Formula, Case, Functional, Remark, Result
As + Ag system (two neutral atoms in free space), "lowest-lying state found, central collision (b = 0), energy in the centre-of-mass frame", scalar-relativistic r2SCAN, not checked against measurements, distance of closest approach r_0 at E = 1 eV 1.872 angstrom; distance of closest approach r_0 at E = 3 eV 1.770 angstrom; distance of closest approach r_0 at E = 10 eV 1.586 angstrom; distance of closest approach r_0 at E = 30 eV 1.368 angstrom; distance of closest approach r_0 at E = 100 eV 1.116 angstrom; distance of closest approach r_0 at E = 300 eV 0.887 angstrom
2H-MoSe2 (P63/mmc) with As on 1.56% of the Se sites (5.0×10²⁰ cm⁻³), "bulk layered crystal, periodic array of neutral dopants, at the undoped r2SCAN+rVV10 lattice, no spin-orbit coupling", r2SCAN on r2SCAN+rVV10 geometries, not checked against measurements, number of free holes per dopant atom 1